{"formula": "amorphous indium gallium oxide (In:Ga = 1:5 in atomic ratio) with interstitial oxygen", "case": "where at net charge 0 the defect is a peroxide dumbbell, its two O ends bound to Ga at 1.99/2.07 Å and 1.88/2.34 Å respectively", "xc": "DFT-HSE06", "remark": "a learned potential made the glass; not checked against measurements, and a related check on crystals missed; a single hole may be bound too weakly; one site in one model; a lower form of another sort isn't counted", "effective correlation energy U [eV]": -0.53}
{"formula": "an interstitial O2 molecule in amorphous In-Ga-Zn oxide (In:Ga:Zn = 1:3:2)", "case": "at a site beside a void where it rests at charge 0 as a triplet O2 molecule, with O bonded to no metal, and O bonded to no metal", "xc": "DFT-r2SCAN", "remark": "a learned potential made the glass; not checked against measurements, and a related check on crystals missed; one site in one model", "effective correlation energy U [eV]": -0.25}
{"formula": "interstitial molecular O2 in amorphous indium zinc oxide (In:Zn = 2:1)", "case": "at a site beside a void where it rests at charge 0 as a triplet O2 molecule, with O bonded to Zn at 2.18 Å, In at 2.62 Å, and O bonded to In at 2.59 Å", "xc": "HSE06 (relaxed in HSE06)", "remark": "a learned potential made the glass; not checked against measurements, and a related check on crystals missed; one site in one model; includes a lasting rearrangement of the glass", "effective correlation energy U [eV]": 0.95}
{"formula": "C vacancy near the interface of SiO2 on 4H-SiC(11-20)", "case": "0.8 Å into the 4H-SiC from interface 2, at a site bonded to 1 O + 3 Si", "xc": "HISS", "remark": "one site in one model; a charge may be bound only by the small cell; an unsure charge correction; the same calculation in HSE06 missed its lab check", "Hubbard U of the defect level, U_eff, with q = -2 as the middle charge state [eV]": -3.08}
{"formula": "interstitial O in loosely packed, low-density amorphous InGaZnO4 (5.24 g/cm³)", "case": "site hosting a peroxide anion at net defect charge 0, cation–O distances 1.86 Å (Ga) and 2.18 Å (In) for one atom, 2.02 Å (Zn) and 2.18 Å (In) for the other", "xc": "HISS", "remark": "a learned potential made the glass; not checked against measurements, and a related check on crystals missed; a single hole may be bound too weakly; one site in one model", "effective correlation energy U [eV]": -0.73}
{"formula": "oxygen vacancy near the SiO2/GaN(1-100) interface", "case": "d = 4.3 Å from interface 2 into a-SiO2, local coordination 2 × Si", "xc": "HISS", "remark": "one site in one model; not converged with the cell's size; the same calculation in HSE06 missed its lab check", "Hubbard U of the defect level, U_eff, with q = +1 as the middle charge state [eV]": -1.00}
{"formula": "interstitial hydrogen near the interface between amorphous Al2O3 and the underlying amorphous InGaZnO4", "case": "site in a-Al2O3 at 5.2 Å from interface no. 2, bound to 1 O in the +1 state and to 3 Al in the -1 state", "xc": "HISS", "remark": "one site in one model; its depth differs with its charge; the same calculation in HSE06 missed its lab check", "Hubbard U of the defect level, U_eff, with q = 0 as the middle charge state [eV]": -3.61}
{"formula": "N on O's site in amorphous In-Ga-Zn oxide (In:Ga:Zn = 1:1:2)", "case": "at an O site originally bonded to Ga at 1.83 Å, Zn at 1.95 Å, Zn at 1.97 Å, Zn at 2.05 Å", "xc": "DD-PBE0", "remark": "a learned potential made the glass; not checked against measurements, and a related check on crystals missed; a single hole may be bound too weakly; one site in one model", "effective correlation energy U [eV]": 0.30}
{"formula": "interstitial molecular O2 in amorphous gallium zinc oxide (Ga:Zn = 1:5)", "case": "at a site beside a void where it rests at charge 0 as a triplet O2 molecule, with O bonded to Zn at 2.29 Å, and O bonded to Zn at 2.44 Å", "xc": "HISS", "remark": "a learned potential made the glass; not checked against measurements, and a related check on crystals missed; one site in one model; includes a lasting rearrangement of the glass", "effective correlation energy U [eV]": 0.24}
{"formula": "N on O's site in amorphous In-Ga-Zn oxide (In:Ga:Zn = 10:1:1)", "case": "at an O site originally bonded to Zn at 1.97 Å, In at 2.13 Å, Ga at 2.15 Å, In at 2.21 Å", "xc": "DFT-r2SCAN", "remark": "a learned potential made the glass; not checked against measurements, and a related check on crystals missed; a single hole may be bound too weakly; one site in one model", "effective correlation energy U [eV]": 0.47}
{"formula": "hydrogen interstitial (H_i) in the vicinity of the interface between HfO2/SiO2 and Si0.75Ge0.25(001) coherently strained to silicon", "case": "1.6 Å into the amorphous SiO2 from interface 1, the upper (001) face of Si0.75Ge0.25 against SiO2, bonded to 1 O at charge +1, bonded to 1 Si at charge -1", "xc": "HISS", "remark": "one site in one model; a lower state of another sort isn't counted; its depth differs with its charge; the same calculation in HSE06 missed its lab check", "Hubbard U of the defect level, U_eff, with q = 0 as the middle charge state [eV]": -2.49}
{"formula": "oxygen vacancy near the Al2O3/Al0.25Ga0.75N(0001) interface", "case": "a-Al2O3/Al0.25Ga0.75N(000-1) N-face, interface 2, 1.1 Å into the a-Al2O3, site bonded to 3 Al", "xc": "DFT-r2SCAN", "remark": "one site in one model; the defect moves or rebonds away from this site; not converged with the cell's size; the same calculation in HSE06 missed its lab check", "Hubbard U of the defect level, U_eff, with q = -1 as the middle charge state [eV]": 0.40}
{"formula": "an O vacancy near the interface of amorphous SiO2 on amorphous InGaZnO4 (model 2)", "case": "3.2 Å into the amorphous InGaZnO4 from interface 1, at a site bonded to 2 Ga + 1 Zn", "xc": "DFT-HSE06", "remark": "one site in one model; a nearby site is lower; a lower state of another sort isn't counted; not converged with the cell's size; a lower structure may be missing; this method missed its lab check", "Hubbard U of the defect level, U_eff, with q = +1 as the middle charge state [eV]": -0.48}
{"formula": "V_Si near the fully strained Si0.5Ge0.5/Si(001) heterointerface", "case": "3.4 Å into the Si from interface 1, at a site bonded to 4 Si", "xc": "DFT-r2SCAN", "remark": "one site in one model; the defect moves or rebonds away from this site; the same calculation in HSE06 missed its lab check", "Hubbard U of the defect level, U_eff, with q = 0 as the middle charge state [eV]": 0.34, "Hubbard U of the defect level, U_eff, with q = -1 as the middle charge state [eV]": 0.14}
{"formula": "peroxide O-O bond arising from self-trapping of holes (net charge +2) in amorphous In-Ga-Zn-O with [In]:[Ga]:[Zn] = 1:3:6", "case": "within a few Å of an O site at E_V, original Zn–O bond distances 1.93/2.02/2.03/2.13 Å", "xc": "HISS", "remark": "a learned potential made the glass; not checked against measurements, and a related check on crystals missed; a single hole may be bound too weakly; one site in one model; includes a lasting rearrangement of the glass; a lower form of another sort isn't counted", "effective correlation energy U [eV]": -0.80}
{"formula": "O vacancy near the interface of Hf0.5Zr0.5O2/SiO2 on the Si(001) substrate", "case": "0.8 Å into the amorphous SiO2 from interface 3, the second interface of SiO2 with Hf0.5Zr0.5O2, at a site bonded to 1 Hf + 1 Si + 1 Zr", "xc": "DFT-r2SCAN", "remark": "one site in one model; the defect moves or rebonds away from this site; not converged with the cell's size; the same calculation in HSE06 missed its lab check", "Hubbard U of the defect level, U_eff, with q = +1 as the middle charge state [eV]": -1.19}
{"formula": "vacant O site near the boundary between non-crystalline Al2O3 and non-crystalline SiO2", "case": "d = 3.1 Å from interface 1 into a-SiO2, local coordination 2 × Si", "xc": "DFT-r2SCAN", "remark": "one site in one model; includes a wider rearrangement of the stack; the same calculation in HSE06 missed its lab check", "Hubbard U of the defect level, U_eff, with q = +1 as the middle charge state [eV]": -1.09}
{"formula": "self-trapped holes (a peroxide at charge +2) in amorphous Ga-Zn oxide (Ga:Zn = 5:1)", "case": "on atoms within a few Å of an O site at the top of the valence band, originally bonded to Ga at 1.86 Å, Zn at 1.96 Å, Zn at 1.97 Å, Ga at 2.14 Å", "xc": "DD-PBE0", "remark": "a learned potential made the glass; not checked against measurements, and a related check on crystals missed; a single hole may be bound too weakly; one site in one model", "effective correlation energy U [eV]": -0.35}
{"formula": "interstitial O2 in amorphous InGaZnO_x (In:Ga:Zn = 3:1:1)", "case": "void-adjacent site where it sits as triplet O2 in charge state 0, neither O bonded to a metal", "xc": "HISS", "remark": "a learned potential made the glass; not checked against measurements, and a related check on crystals missed; one site in one model", "effective correlation energy U [eV]": -0.39}
{"formula": "interstitial O in amorphous In-Ga-Zn oxide (In:Ga:Zn = 3:1:2)", "case": "at a site where it rests at charge 0 as a peroxide ion, with O bonded to Ga at 1.95 Å, Zn at 2.38 Å, and O bonded to Zn at 1.98 Å, In at 2.40 Å, In at 2.50 Å", "xc": "HSE06 (relaxed in HSE06)", "remark": "a learned potential made the glass; not checked against measurements, and a related check on crystals missed; one site in one model; includes a lasting rearrangement of the glass", "effective correlation energy U [eV]": -0.84}
{"formula": "V_N near the Si4O5N2/Si(001) interface", "case": "d = 4.1 Å from interface 1 into a-Si4O5N2, local coordination 3 × Si", "xc": "DFT-HSE06", "remark": "one site in one model; the defect moves or rebonds away from this site; includes a wider rearrangement of the stack; this method missed its lab check", "Hubbard U of the defect level, U_eff, with q = 0 as the middle charge state [eV]": -0.27}
{"formula": "nitrogen substituting for oxygen in amorphous indium gallium zinc oxide (In:Ga:Zn = 4:2:3)", "case": "in place of an O atom that had three In nearest neighbors at 2.07, 2.10 and 2.17 Å", "xc": "DFT-r2SCAN", "remark": "a learned potential made the glass; not checked against measurements, and a related check on crystals missed; a single hole may be bound too weakly; one site in one model", "effective correlation energy U [eV]": 0.57}
{"formula": "Si dangling bond (three O back bonds) near the SiO2/Si(001) interface (model 2)", "case": "distance from interface 1 into the amorphous SiO2: 2.6 Å", "xc": "HISS", "remark": "one site in one model; its depth differs with its charge; the same calculation in HSE06 missed its lab check", "Hubbard U of the defect level, U_eff, with q = 0 as the middle charge state [eV]": 1.79}
{"formula": "amorphous indium gallium oxide (In:Ga = 2:1 in atomic ratio) with interstitial oxygen", "case": "where at net charge 0 the defect is a peroxide dumbbell, its two O ends bound to In at 2.10/2.12 Å and 2.27/2.33 Å respectively", "xc": "DFT-r2SCAN", "remark": "a learned potential made the glass; not checked against measurements, and a related check on crystals missed; a single hole may be bound too weakly; one site in one model", "effective correlation energy U [eV]": -0.54}
{"formula": "interstitial O2 in amorphous InGaZnO_x (In:Ga:Zn = 2:3:1)", "case": "averaged over sites bordering voids", "xc": "DD-PBE0", "remark": "a learned potential made the glass; not checked against measurements, and a related check on crystals missed", "effective correlation energy U [eV]": -0.12}
{"formula": "Si vacancy near the SiO2/Si0.75Ge0.25(110) interface (Si0.75Ge0.25 strained to Si)", "case": "4.5 angstroms inside the Si0.75Ge0.25 from interface 2, at a site with 1 Ge and 3 Si bonds", "xc": "DFT-r2SCAN", "remark": "one site in one model; a broken-symmetry spin state; the same calculation in HSE06 missed its lab check", "Hubbard U of the defect level, U_eff, with q = 0 as the middle charge state [eV]": 0.60}
{"formula": "interstitial O in amorphous In-Ga-Zn oxide (In:Ga:Zn = 3:2:1)", "case": "at a site where it rests at charge 0 as a peroxide ion, with O bonded to Ga at 1.93 Å, In at 2.28 Å, and O bonded to In at 2.25 Å", "xc": "DD-PBE0", "remark": "a learned potential made the glass; not checked against measurements, and a related check on crystals missed; a single hole may be bound too weakly; one site in one model; includes a lasting rearrangement of the glass; a lower form of another sort isn't counted", "effective correlation energy U [eV]": -1.92}
{"formula": "interstitial hydrogen near the interface between amorphous HfO2 and the underlying amorphous Al2O3", "case": "site in a-HfO2 at 2.3 Å from interface no. 2, bound to 1 O in the +1 state and to 2 Hf in the -1 state", "xc": "DFT-r2SCAN", "remark": "one site in one model; the H stays a proton, with its electrons on the stack's own atoms; its depth differs with its charge; the same calculation in HSE06 missed its lab check", "Hubbard U of the defect level, U_eff, with q = 0 as the middle charge state [eV]": -2.51}
{"formula": "amorphous In2O3 containing an O_i defect", "case": "site optimized at q = 0 to a peroxide unit, with In neighbors 2.21, 2.45 and 2.57 Å from one O and 2.18 and 2.23 Å from the other", "xc": "DD-PBE0", "remark": "a learned potential made the glass; not checked against measurements, and a related check on crystals missed; a single hole may be bound too weakly; one site in one model; a lower form of another sort isn't counted", "effective correlation energy U [eV]": -1.25}
{"formula": "amorphous indium zinc oxide (In:Zn = 5:1 in atomic ratio) with interstitial oxygen", "case": "at a site where it rests at charge 0 as a peroxide ion, with O bonded to In at 2.31 Å, In at 2.36 Å, In at 2.42 Å, and O bonded to Zn at 2.06 Å, In at 2.20 Å, In at 2.39 Å", "xc": "DFT-HSE06", "remark": "a learned potential made the glass; not checked against measurements, and a related check on crystals missed; a single hole may be bound too weakly; one site in one model; a lower form of another sort isn't counted", "effective correlation energy U [eV]": -1.29}
{"formula": "nitrogen substituting for oxygen in amorphous indium gallium zinc oxide (In:Ga:Zn = 2:2:1)", "case": "averaged over sites", "xc": "HISS", "remark": "a learned potential made the glass; not checked against measurements, and a related check on crystals missed; a single hole may be bound too weakly", "effective correlation energy U [eV]": 0.52}
{"formula": "nitrogen substituting for oxygen in amorphous indium gallium zinc oxide (In:Ga:Zn = 1:2:1)", "case": "at the oxygen position bound to zinc at 1.93, 1.94 and 2.01 Å and to gallium at 2.02 Å before defect formation", "xc": "DFT-r2SCAN", "remark": "a learned potential made the glass; not checked against measurements, and a related check on crystals missed; a single hole may be bound too weakly; one site in one model", "effective correlation energy U [eV]": 0.49}